An In atom (bonded to 4 O; to 5 O without the defect; 2.65 Å from the defect) at an O vacancy holding one H (charge +1; as H on metal; the missing O was bonded to 2 In, 1 Ga and 1 Zn; nearest metals Zn at 2.1 Å, Ga at 2.2 Å, In at 2.6 Å, In at 2.7 Å and Ga at 3.3 Å) in amorphous InGaZnO4 of low density (4.75 g/cm³) was studied in r2SCAN (remark: such values missed their lab check, which had only other elements; a learned potential made the glass), where its quadrupole coupling C_Q of ¹¹⁵In equals 404 MHz and its field-gradient asymmetry η equals 0.53.